B3LYP-D4/C-PCM with 12 explicit outer waters gives Ga(OH)(H2O)5²⁺ (aq) (singlet state, octahedral geometry) (remark: a structure keeps a stray imaginary mode) a mean bond length from Ga to hydroxide of 1.910 Å, a mean bond length from Ga to water of 2.029 Å, a mean number of hydrogen bonds donated to the outer waters of 10 and a mean number of hydrogen bonds accepted from the outer waters of 4.